Calculated properties

## TiInAl2N4 (Pm)
mBEEF results
mean density of states in a window of roughly ±0.4 eV centred on EF: 0.267 states/eV per atom
near-EF spin polarization: 58.76 %
largest on-site spin moment: 0.568 μB

## La2Ni2GeSi (P-6m2), (11-20) surface, 4.1 Å film
r2SCAN results
mean nearest-neighbour (NN) spacing: 2.424 angstrom
extent of the slab's atomic coordinates along the surface normal: 2.616 angstrom
min. internuclear distance: 2.141 angstrom